When Ba₂NpO₂(PO₄)₂ in C2/m, #12 is calculated with r2SCAN+U, the mean atomic volume is 15.6 Å³/atom.